Simulation summary

w-AlN, nitrogen–germanium complex (N_i–Ge_Al), charge -1, spin 1/2, about Cs symmetry, nucleus: Al with 4 N at 1.89 to 1.91 Å, 2.72 Å from the atom with the most spin, mean of 2 alike by r2SCAN on HSE06 geometries (remark: this charge is never the stable one; the isotropic part lacks core polarization) → isotropic ²⁷Al hyperfine coupling a -12.9 MHz, axial ²⁷Al hyperfine coupling b (A∥ = a + 2b) 2.49 MHz